## AuAgRbBr6 [P1]
r2SCAN+rVV10 results
electric field gradient Vzz at Au: -2.90 ×10²¹ V/m²
EFG asymmetry parameter η at the Au site: 0.60
absolute value of eQV_zz/h at the gold nucleus: 38.3 MHz
highest ν_NQR(Au): 20.3 MHz

## Ga3PtY2 [Cm]
r2SCAN results
electric field gradient Vzz at Pt: -12.3 ×10²¹ V/m²
EFG asymmetry parameter η at the Pt site: 0.98

## In2IrNiMg4 [P-6m2]
r2SCAN results
electric field gradient Vzz at Ir: -1.41 ×10²¹ V/m²
EFG asymmetry parameter η at the Ir site: 0.00

## BiAuCa [P63mc]
r2SCAN+rVV10 results
electric field gradient Vzz at Au: 5.41 ×10²¹ V/m²
EFG asymmetry parameter η at the Au site: 0.00

## OsBa2LiN4 [P21/m]
r2SCAN results
electric field gradient Vzz at Os: -4.21 ×10²¹ V/m²
EFG asymmetry parameter η at the Os site: 0.18

## La5IrSe4 [I4/mmm]
r2SCAN+rVV10 results
electric field gradient Vzz at Ir: 42.6 ×10²¹ V/m²
EFG asymmetry parameter η at the Ir site: 0.00
absolute value of eQV_zz/h at the iridium nucleus: 840 MHz
highest ν_NQR(Ir): 420 MHz

## InAuEu [Pnma]
r2SCAN results
electric field gradient Vzz at Au: 22.7 ×10²¹ V/m²
EFG asymmetry parameter η at the Au site: 0.21

## HgRa3Ge2O8 [P-3m1]
r2SCAN results
electric field gradient Vzz at Hg: -7.83 ×10²¹ V/m²
EFG asymmetry parameter η at the Hg site: 0.00
absolute value of eQV_zz/h at the mercury nucleus: 73.2 MHz
highest ν_NQR(Hg): 36.6 MHz

## DyPtAl [Pnma]
r2SCAN results
electric field gradient Vzz at Pt: 33.6 ×10²¹ V/m²
EFG asymmetry parameter η at the Pt site: 0.48

## Ga7IrCa2 [P-4m2]
r2SCAN results
electric field gradient Vzz at Ir: -20.4 ×10²¹ V/m²
EFG asymmetry parameter η at the Ir site: 0.00

## Au5Ag6Pt [Immm]
r2SCAN results
electric field gradient Vzz at Pt: 5.54 ×10²¹ V/m²
EFG asymmetry parameter η at the Pt site: 0.01

## Ir2FeMo [I4/mmm]
r2SCAN results
electric field gradient Vzz at Mo: 0.40 ×10²¹ V/m²
absolute value of eQV_zz/h at the molybdenum nucleus: 0.212 MHz
highest ν_NQR(Mo): 0.064 MHz

## IrGa2Al6 [P-62m]
r2SCAN results
electric field gradient Vzz at Ir: 24.2 ×10²¹ V/m²
EFG asymmetry parameter η at the Ir site: 0.00
absolute value of eQV_zz/h at the iridium nucleus: 477 MHz
highest ν_NQR(Ir): 239 MHz

## CoCO5 [P1]
r2SCAN+U+rVV10 results
electric field gradient Vzz at Co: 10.2 ×10²¹ V/m²
EFG asymmetry parameter η at the Co site: 0.16
absolute value of eQV_zz/h at the cobalt nucleus: 103 MHz
highest ν_NQR(Co): 22.1 MHz
electric field gradient Vzz at C: 2.95 ×10²¹ V/m²
EFG asymmetry parameter η at the C site: 0.40

## La6Ru2Au [C2/m]
r2SCAN results
electric field gradient Vzz at Au: 21.4 ×10²¹ V/m²
EFG asymmetry parameter η at the Au site: 0.43

## PtPd6Ti2 [C2/m]
r2SCAN results
electric field gradient Vzz at Pt: -24.9 ×10²¹ V/m²
EFG asymmetry parameter η at the Pt site: 0.06

## Cu4Pt4Ni [I4/mmm]
r2SCAN results
electric field gradient Vzz at Pt: 5.99 ×10²¹ V/m²
EFG asymmetry parameter η at the Pt site: 0.08

## AuRu2Hf3 [P4/mmm]
r2SCAN results
electric field gradient Vzz at Ru: 0.46 ×10²¹ V/m²
absolute value of eQV_zz/h at the ruthenium nucleus: 5.14 MHz
highest ν_NQR(Ru): 1.54 MHz
electric field gradient Vzz at Au: 1.44 ×10²¹ V/m²
EFG asymmetry parameter η at the Au site: 0.00

## BiAgGeTe3 [P21/m]
r2SCAN+rVV10 results
electric field gradient Vzz at Ge: -1.09 ×10²¹ V/m²
EFG asymmetry parameter η at the Ge site: 0.13
absolute value of eQV_zz/h at the germanium nucleus: 5.16 MHz
highest ν_NQR(Ge): 0.860 MHz

## VIrTe4 [Cm]
r2SCAN+rVV10 results
electric field gradient Vzz at Ir: 5.82 ×10²¹ V/m²
EFG asymmetry parameter η at the Ir site: 0.20
absolute value of eQV_zz/h at the iridium nucleus: 115 MHz
highest ν_NQR(Ir): 57.8 MHz

## Au4SrAs2 [P42/mnm]
r2SCAN results
electric field gradient Vzz at Au: -8.58 ×10²¹ V/m²
EFG asymmetry parameter η at the Au site: 0.45

## PtNi3La2Ge4 [P-4m2]
r2SCAN results
electric field gradient Vzz at Pt: -8.48 ×10²¹ V/m²
EFG asymmetry parameter η at the Pt site: 0.00

## BaAu2In [R-3m]
r2SCAN results
electric field gradient Vzz at Au: 25.2 ×10²¹ V/m²
EFG asymmetry parameter η at the Au site: 0.00

## Mg4Au2Sn [R-3m]
r2SCAN results
electric field gradient Vzz at Au: 5.48 ×10²¹ V/m²
EFG asymmetry parameter η at the Au site: 0.00
absolute value of eQV_zz/h at the gold nucleus: 72.5 MHz
highest ν_NQR(Au): 36.2 MHz

## GaIr3Hf3Ge2 [P-62m]
r2SCAN results
electric field gradient Vzz at Hf: -5.92 ×10²¹ V/m²
EFG asymmetry parameter η at the Hf site: 0.10
absolute value of eQV_zz/h at the hafnium nucleus: 482 MHz
highest ν_NQR(Hf): 103 MHz
electric field gradient Vzz at Ir: 6.53 ×10²¹ V/m²
EFG asymmetry parameter η at the Ir site: 0.26

## AuTa5S [F-43m]
r2SCAN results
electric field gradient Vzz at Au: 23.9 ×10²¹ V/m²
EFG asymmetry parameter η at the Au site: 0.00
absolute value of eQV_zz/h at the gold nucleus: 316 MHz
highest ν_NQR(Au): 158 MHz

## MnNi2Ir [P4/mmm]
r2SCAN results
electric field gradient Vzz at Ir: -3.46 ×10²¹ V/m²
EFG asymmetry parameter η at the Ir site: 0.00
absolute value of eQV_zz/h at the iridium nucleus: 68.3 MHz
highest ν_NQR(Ir): 34.2 MHz

## CaLa2Au [P4mm]
r2SCAN results
electric field gradient Vzz at Ca: 0.24 ×10²¹ V/m²
EFG asymmetry parameter η at the Ca site: 0.23
absolute value of eQV_zz/h at the calcium nucleus: 0.235 MHz
highest ν_NQR(Ca): 0.050 MHz
electric field gradient Vzz at Au: -8.92 ×10²¹ V/m²
EFG asymmetry parameter η at the Au site: 0.00

## In2Pt2La7 [Imm2]
r2SCAN results
electric field gradient Vzz at Pt: 29.2 ×10²¹ V/m²
EFG asymmetry parameter η at the Pt site: 0.65

## AuAgPd [I4mm]
r2SCAN results
electric field gradient Vzz at Pd: 0.06 ×10²¹ V/m²
absolute value of eQV_zz/h at the palladium nucleus: 1.01 MHz
highest ν_NQR(Pd): 0.303 MHz

## Ir2Rh4Ni3 [C2/m]
r2SCAN results
electric field gradient Vzz at Ir: 4.22 ×10²¹ V/m²
EFG asymmetry parameter η at the Ir site: 0.45
absolute value of eQV_zz/h at the iridium nucleus: 83.2 MHz
highest ν_NQR(Ir): 42.9 MHz

## AuAgBa4I2 [P2/m]
r2SCAN+rVV10 results
electric field gradient Vzz at Au: -4.79 ×10²¹ V/m²
EFG asymmetry parameter η at the Au site: 0.25
absolute value of eQV_zz/h at the gold nucleus: 63.3 MHz
highest ν_NQR(Au): 32.0 MHz